{"formula": "AlReSi", "sg": "P4/nmm, tetragonal", "xc": "SCAN", "remark": "doubtful: it includes the strain energy of another functional's geometry", "energy of formation [eV/atom]": -0.5}
{"formula": "Al2MnPd", "sg": "P4/mmm, tetragonal", "xc": "WC", "density of states within about 0.4 eV of the Fermi level [states/eV per atom]": 0.475, "spin polarisation near the Fermi level [%]": -37.05, "largest spin moment on one atom [μB]": 2.179}
{"formula": "monoclinic Ba2BiO6Sb", "case": "1/1 superlattice", "xc": "DFT (r2SCAN)", "energy of formation [eV/atom]": -2.3}
{"formula": "CNNbSc", "sg": "P-3m1, trigonal", "case": "4/4 superlattice", "xc": "DFT (r2SCAN)", "density [g/cm³]": 6.001, "mean distance to the nearest neighbour [Å]": 2.228, "lattice constant a [Å]": 3.132, "lattice constant c [Å]": 21.35, "mean distance from N to its 6 nearest neighbours [Å]": 2.244, "mean distance from C to its 6 nearest neighbours [Å]": 2.252}
{"formula": "tetragonal dimolybdenum boride", "sg": "I4/mcm, tetragonal", "xc": "PET-OMAD-S (machine-learned potential)", "energy of formation [eV/atom]": -0.4, "experiment": "formation enthalpy = -106.8 kJ/mol (tetragonal)"}
{"formula": "CaRu2Ni3", "sg": "P6/mmm", "xc": "DFT (r2SCAN)", "energy of formation [eV/atom]": 0.1}
{"formula": "CMgZn", "sg": "P4/nmm, tetragonal", "case": "1/1 superlattice", "xc": "DFT-PBEsol", "calculated band gap [eV]": 0.8}
{"formula": "CsGdSe2", "sg": "R-3m, rhombohedral", "xc": "PBEsol+U", "net moment [μB/atom]": 1.8}
{"formula": "VSe2H", "case": "sheet", "xc": "rVV10", "electron affinity [eV]": 4.5}
{"formula": "As2CuMgY", "sg": "P3m1, trigonal", "xc": "DFT-PBEsol", "bulk modulus [GPa]": 76}
{"formula": "TiMnCoGa", "sg": "F-43m", "xc": "DFT-PBEsol", "density of states within about 0.4 eV of the Fermi level [states/eV per atom]": 0.984, "spin polarisation near the Fermi level [%]": -63.69, "largest spin moment on one atom [μB]": 0.892}
{"formula": "Al2Fe4HfTi", "sg": "P4/nmm, tetragonal", "case": "2/2 superlattice", "xc": "DFT (r2SCAN)", "net moment [μB/atom]": 0.2}